Calculated properties

a-InZnO (In:Zn = 1:2), metal atom (of those within 4 Å) whose 1s level changes most at interstitial H (charge +1) | r2SCAN ΔSCF (remark: not checked against measurements; a learned potential made the glass) | scatter (1σ) of the core-level In 3d binding-energy shift (over 4 sites where that is In): 0.23 eV
intermetallic Mg3Pt (P63/mmc), r2SCAN-optimized geometry | r2SCAN+SOC + Boltzmann transport with a constant mean free path (remark: not checked against measurements) | transverse orbital magnetoresistance Δρ/ρ (averaged over three axes, with field times mean free path at 100 T nm): 2.1 % | transverse orbital magnetoresistance Δρ/ρ (averaged over three axes, with field times mean free path at 1000 T nm): 56 % | longitudinal orbital magnetoresistance Δρ/ρ (averaged over three axes, with field times mean free path at 100 T nm): 0.40 % | longitudinal orbital magnetoresistance Δρ/ρ (averaged over three axes, with field times mean free path at 1000 T nm): 8.6 %
gas-phase reaction AsH2(tBu) + NH3 → AsH2(NH2) + isobutane | ωB97M(2)//PBE0-D3(BJ) (remark: not checked against measurements; the barrier from the reactants' complex may be much higher) | activation enthalpy at 298 K (one step, from separated reactants): 273.1 kJ/mol
intermetallic Mo3Al (Pm-3n), freestanding 0.93-nm-thick (100)-oriented thin film, 7-atomic-layer film, mixed Al–Mo termination at each surface | DFT-r2SCAN (remark: this method missed its lab check on elements' work functions) | work function: 4.70 eV
amorphous In-Ga-Zn oxide (In:Ga:Zn = 1:3:2), O atom (bonded to 1 In and 2 Ga; 3.04 Å from the defect) at interstitial H (charge -1; as H on metal; nearest metals In at 1.8 Å, Zn at 2.2 Å, Zn at 2.9 Å, Zn at 2.9 Å and Ga at 3.1 Å) | DFT-r2SCAN (remark: such values missed their lab check; a learned potential made the glass; usually not the lowest form at this charge; includes a lasting rearrangement of the glass) | quadrupole coupling C_Q of ¹⁷O: 4.56 MHz | field-gradient asymmetry η: 0.44
Cl⁻ production by DEA to gas-phase FeOCl2 with FeOCl as the neutral fragment | PBE0-D3(BJ)//ωB97X-D3(BJ) (remark: not checked against measurements; the double hybrid and the other functionals disagree; a ground state's spin is unsure) | thermochemical threshold energy at 0 K: -1.20 eV
amorphous mixed oxide of indium, gallium and zinc in the atomic proportions 2:1:1, In atom (bonded to 5 O at 2.05 to 2.26 Å), pristine, quenched model 6 | DFT-r2SCAN (remark: such values missed their lab check, which had only other elements; a learned potential made the glass) | quadrupole coupling C_Q of ¹¹⁵In: -147 MHz | field-gradient asymmetry η: 0.11
polar orthorhombic (Pca21) ZrO2 with N on 3.12% of the anion sites and F on 3.12% of the anion sites, stress-free, Zr32O60N2F2 cell, single domain, axis 1 the long one and 3 along the polarization as counted from fluorite | DFT-PBEsol (remark: not checked against measurements) | elastic constant C11: 367 GPa | elastic constant C22: 374 GPa | elastic constant C33: 373 GPa | elastic constant C23: 129 GPa | elastic constant C13: 113 GPa | elastic constant C12: 146 GPa
Si-substituted InAs (F-43m, 3.12% Si occupancy on the As site, 5.6×10²⁰ cm⁻³), neutral dopants in a periodic supercell, lattice constants fixed at the undoped r2SCAN+rVV10 values, without SOC | HSE06 on r2SCAN geometries (remark: not checked against measurements) | Fermi level below the valence band edge (undoped host with as many holes in jellium): 0.193 eV
β-Si3N4(0001) with 6.0 NH2 and 6.0 NH per nm², etch step (*N)2(*NH)SiF + HCOOH(g) → (*N)2SiF(OCHO)···*NH2 (HCOOH adding across the Si-N back bond (to *NH)), 1.50 nm² cell | ωB97M-V//r2SCAN+rVV10 (remark: r2SCAN+rVV10 missed its lab check on barriers; a lower path may exist) | activation barrier (from the adsorbed state): 1.10 eV | transition-state energy (relative to the separated reactants): 0.48 eV | reverse barrier (from an intermediate): 0.13 eV
aqueous conversion of [WF5(OH)] (octahedral, singlet) to [WF5(OH)(H2O)] (pentagonal bipyramidal, singlet), H₂O(l) used to balance the equation | PBE0-D3(BJ)/SMD//B3LYP-D4 with no outer waters (remark: not checked against measurements) | standard Gibbs energy change at 25 °C: 27.4 kJ/mol
the gas-phase ion-pair formation e⁻ + PtOBr → PtO⁺ + Br⁻ + e⁻ | r2SCAN-D4//ωB97X-D3(BJ) (remark: not checked against measurements; a ground state's spin is unsure) | thermochemical threshold energy at 0 K: 9.78 eV
hcp Ru bicrystal boundary of symmetric tilt type, GB plane (11-27), tilt axis [1-100] | LAK + Landauer transport (remark: the same calculation in r2SCAN missed its lab check) | specific resistance: 0.746 fΩ m² | mean electron reflection probability: 56.8 % | Landauer conductance per area: 0.7619 ×10¹⁵ S/m²
a-GaZnO (Ga:Zn = 2:1), O atom (neighbours Ga at 1.85 Å (which has 4 O), Ga at 1.87 Å (3 O), Zn at 2.17 Å (6 O); 2.92 Å from the defect) at an O vacancy (charge 0; the missing O was bonded to 2 Ga and 1 Zn; nearest metals Ga at 1.5 Å, Ga at 1.7 Å, Zn at 2.2 Å, Ga at 3.2 Å and Ga at 3.3 Å) | LAK on r2SCAN geometries (remark: such values missed their lab check; a learned potential made the glass) | quadrupole coupling C_Q of ¹⁷O: -3.54 MHz | field-gradient asymmetry η: 0.64
a-InZnO (In:Zn = 1:5), Zn atom (bonded to 4 O; 2.45 Å from the defect) at interstitial H (charge -1; as a hydroxyl; nearest metals Zn at 2.4 Å, Zn at 2.5 Å, Zn at 2.5 Å, Zn at 2.6 Å and Zn at 2.7 Å) | DFT-r2SCAN (remark: not checked against measurements; a learned potential made the glass; metals trap two of the electrons, and in HSE06 such forms are almost never as stable as charge +1; includes a lasting rearrangement of the glass; without the cell's charged background, about 0.2 eV higher per unit of positive charge; with the core hole its sign may differ) | initial-state Zn 1s binding-energy shift (relative to its element's mean in the defect-free film): 0.02 eV | initial-state Zn 1s binding-energy shift (relative to the same atom without the defect): 0.00 eV
hydroxylated α-cristobalite SiO2(101) with 4.9 single silanols per nm², reaction O-Zr(C5H5)(NMe2)2* + H2O + H2O → O-Zr(C5H5)(NMe2)(OH)* + HNMe2 + H2O (co-reactant's ligand exchange; following O-H* + ZrCp(NMe2)3 → O-Zr(C5H5)(NMe2)2* + HNMe2; the grafted Zr is bonded to one O of the surface), 1.63 nm² surface cell | RPBE//r2SCAN+rVV10 (remark: not checked against measurements) | co-adsorption energy of both molecules before reaction (negative if bound): -0.48 eV | reaction energy (from the separated reactants to the separated products): -0.95 eV | reaction energy (from the separated reactants to the separated products, at the best site found): -0.90 eV | reaction energy (from the separated reactants to the adsorbed products, before desorption): -0.34 eV | desorption energy of both gaseous products: -0.61 eV
SiMe3F adsorbed on amorphous HfO2 with 6.7 OH per nm², adsorbed as the whole molecule, 0.84 per square nanometre | RPBE-D3//r2SCAN+rVV10 (remark: not checked against measurements; one small patch, and a learned potential made the glass) | adsorption energy (negative if bound): -0.72 eV
the gas-phase dissociative electron attachment e⁻ + Ru(C6H6)(chd) → Ru(C6H6)⁻ + chd, chd: 1,3-cyclohexadiene | B2GP-PLYP-D3(BJ)//ωB97X-D3(BJ) (remark: not checked against measurements) | thermochemical threshold energy at 0 K: 3.54 eV
Si4O5N2 in the amorphous state, one N2 molecule, at the bottleneck of one cell, ring of 7 Si, 3 N and 4 O atoms, centered 2.13 Å from the nearest atom of the unperturbed glass, shortest contact N–O 2.53 Å | r2SCAN+rVV10 (remark: not checked against measurements; a learned potential made the glass) | barrier to permeation (highest point of the easiest path through the glass, relative to the free gas): 1.14 eV | barrier to diffusion (highest point of the easiest path through the glass, relative to the lowest site): 1.24 eV | zero-point correction to the barrier to permeation: 0.06 eV
amorphous mixed oxide of indium, gallium and zinc in the atomic proportions 1:2:1, O atom (bonded to 1 In and 2 Ga; 3.86 Å from the defect) at an O vacancy holding one H (charge -1; as H on metal; the missing O was bonded to 3 Ga; nearest metals Ga at 1.4 Å, Zn at 2.0 Å, Ga at 2.3 Å, Zn at 3.0 Å and Ga at 3.2 Å) | DFT-r2SCAN (remark: such values missed their lab check; a learned potential made the glass; metals trap two of the electrons, and in HSE06 such forms are almost never as stable as charge +1) | quadrupole coupling C_Q of ¹⁷O: 5.74 MHz | field-gradient asymmetry η: 0.54
gas-phase ion-pair formation e⁻ + GeMe2Br2 → GeMe2Br⁺ + Br⁻ + e⁻ | r2SCAN-D4//ωB97X-D3(BJ) (remark: not checked against measurements) | thermochemical threshold energy at 0 K: 7.21 eV
V2N (P-31m), Co on V's site | optB86b-vdW on r2SCAN geometries | magnetic moment of Co: 0.0 μB
the aqueous cleavage of the Si-H bond of Si(GeH3)2(OH)-H (a cluster model of SiGe) by HF, 3 further explicit waters, etchant at 1 mol/L, associative path | PBE0-D3(BJ)/SMD//B3LYP-D4 (remark: this method missed its lab check; the change with temperature is unreliable) | log10 of the Eyring rate per bond in s⁻¹ (80 °C, 1 mol/L of etchant): 2.1
the gas-phase dissociation CuCl(NH3) → CuCl + NH3 | r2SCAN-D4//ωB97X-D3(BJ) (remark: not checked against measurements) | bond dissociation energy at 0 K: 1.97 eV